Simulation summary

Calculations on TiZn [P4/mmm] with r²SCAN yield a density of states within about 0.4 eV of the Fermi level of 0.940 states/eV per atom.

Calculations on germanium at the aluminum position (Ge_{Al}) (site 2 of 3) in Ru7CuAl6 [P4/mmm, tetragonal] (8.33% Ge) with HSE yield a density of states within about 0.4 eV of the Fermi level of 0.658 states/eV per atom.

Calculations on As substituting for Si (site 3 of 3) in 5H-CaAlSi [P-6m2] (1 in 20) with MS-B86bl yield a density of states within about 0.4 eV of the Fermi level of 0.310 states/eV per atom.

Calculations on phosphorus at the selenium position (P_{Se}) (next to 1 Cr and 2 V) in V3CrSe8 [R-3m, rhombohedral] (1 in 16) with rVV10 yield a density of states within about 0.4 eV of the Fermi level of 0.635 states/eV per atom, a spin polarisation near the Fermi level of -8.26 %, a net spin moment of the cell of 4.131 μB and a largest spin moment on one atom of 2.244 μB.

Calculations on Sb substituting for Sn (next to 3 Au and 3 Cu) in AuCu2Sn3 [P63/mmc] (1 in 18) with WC yield a density of states within about 0.4 eV of the Fermi level of 0.322 states/eV per atom.

Calculations on a neutral aluminum-on-palladium antisite defect (Al_{Pd}) in Ca3Pd4Al4 [I-42m, tetragonal] (33-atom cell) with GGA-PBEsol yield a density of states within about 0.4 eV of the Fermi level of 0.446 states/eV per atom.

Calculations on C substituting for N in La2NiN2 [I4/mmm] (1 in 10) with r2SCAN+rVV10 (remark: doubtful: the average over energy may be far from the value at the Fermi level itself, and can even change the other way) yield a density of states within about 0.4 eV of the Fermi level of 0.466 states/eV per atom.

Calculations on PuFe3B2 [P6/mmm, hexagonal] with r2SCAN-L (remark: doubtful) yield a density of states within about 0.4 eV of the Fermi level of 1.096 states/eV per atom, a spin polarisation near the Fermi level of 65.77 % and a largest spin moment on one atom of 4.718 μB.